DFT results

At the transition-state theory on r2SCAN+rVV10 (no better than guessing on published processes) level, the initial uptake of triethylaluminium with no inhibitor on bare Ru(0001) surface relative to amorphous SiO2 with 4.1 OH nm⁻² (precursor at 10 Pa) (remark: this method missed its lab check on sticking probabilities; first steps on ideal surfaces, not a film's selectivity; one patch of a glass that a learned potential made; the slab has a lower form; this approach missed its lab check on selectivity; uptake on Ru(0001) may be too high) shows a log10 of the uptake rate on Ru(0001) over that on SiO2 (150 °C) of 0.0, a log10 of the uptake rate on Ru(0001) over that on SiO2 (250 °C) of 0.0 and a log10 of the uptake rate on Ru(0001) over that on SiO2 (350 °C) of 0.0.